First-principles data

V3WRe5Al [I4/mmm, tetragonal]
functional: LDA
net moment: 0.00 μB/atom

cubic Cu2Se [Fm-3m]
functional: r²SCAN
net moment: 0.00 μB/atom